Calculated properties

We ran r2SCAN meta-GGA on an In_Bi center in RbBi2 (Fd-3m, cubic) (1 out of 16) (remark: doubtful: the k-mesh, or the interpolation on it, may be too coarse) and found that its D(E) averaged from about 0.4 eV below to about 0.4 eV above EF is 0.309 states/eV per atom. When Ga substituting for Sn in Cu2CdSnS2Se2 (Fmm2) (1 in 4) is calculated with optB86b-vdW, the computed widest DOS gap near the Fermi level EF is 0.368 eV and the computed gap between the highest occupied and lowest unoccupied levels is 0.000 eV. We ran MACE-MPA-0 (machine-learned potential) on SnGe2 (I-4m2, tetragonal) and found that its E_form is 0.0 eV per atom. We ran HSE06 hybrid DFT on the (100) face of Ba3Al2Sn2 (Immm, orthorhombic) (d_slab = 11.4 Å) and found that its work function Φ is 3.2 eV. When Sn5Se6 (C2/m, monoclinic) is calculated with PET-OMAD-S (machine-learned potential), the Hill shear modulus is 13.85 GPa, the aggregate Young's modulus Y (VRH) is 36.98 GPa and the Poisson's ratio (Voigt–Reuss–Hill average) is 0.335. When the (100) face of NbGeAs (P4/nmm, tetragonal) (d_slab = 10.7 Å) is calculated with HSE06 hybrid DFT (remark: doubtful: it includes the strain energy of another functional's geometry), the surface energy σ is 1.7 J/m². We ran r2SCAN meta-GGA on InSnSb (F-43m) and found that its a-axis length is 7.290 Å, its crystal density is 6.092 g/cm^3, its average nearest-neighbor distance is 3.157 Å and its mean nearest-neighbour (NN) distance of antimony for a coordination number of 4 is 3.157 Å. We ran GGA-PBEsol on FeCo2 (C2/m, monoclinic) and found that its D(E) averaged from about 0.2 eV below to about 0.2 eV above EF is 0.918 states/eV per atom, its spin polarisation in the vicinity of the Fermi level is -66.67 % and its largest local spin magnetic moment μ_spin is 2.643 Bohr magnetons. We ran r2SCAN meta-GGA on a V_Sc^× center in Mg2ScSn (P4/mmm, tetragonal) (relative to the pure elements, supercell of 32 atoms) and found that its defect formation enthalpy ΔHf is 1.6 eV. We ran PBEsol0 on an In_Zn center in Zn3Al2Se6 (R3, rhombohedral) (8.33% In doping) (remark: doubtful) and found that its total spin moment ms of the cell is 1 Bohr magnetons. When the (110) face of TaPtAl (F-43m, cubic) (d_slab = 19.1 Å) is calculated with GGA-PBEsol, the work function Φ is 4.4 eV. When the (101) face of Ti5GaSb2 (I4/mcm, tetragonal) (d_slab = 11.5 Å) is calculated with N12, the D(E) averaged from about 0.2 eV below to about 0.2 eV above EF is 1.197 states/eV per atom. We ran HSE06 hybrid DFT on a V_Ti^× center (next to 4 Al, 6 Cu and 4 Ti) in Ti2CoCu3Al2 (Pm, monoclinic) (relative to the pure elements, supercell of 32 atoms) (remark: doubtful: it includes the strain energy of another functional's geometry) and found that its defect formation enthalpy ΔHf is 1.6 eV. We ran DFT-LDA on a P_S center in Ca2BiS (R-3m, rhombohedral) (1 out of 7) and found that its D(E) averaged from about 0.4 eV below to about 0.4 eV above EF is 0.161 states/eV per atom. When the (101) surface of rutile MoO2 (P42/mnm) (7.8 Å film) is calculated with PET-OMat-S (machine-learned potential), the surface energy σ is 1.4 J/m². We ran HSE06 hybrid DFT on CsMgH3 (R-3m, rhombohedral) and found that its computed widest DOS gap near the Fermi level EF is 3.663 eV and its computed gap between the highest occupied and lowest unoccupied levels is 3.663 eV.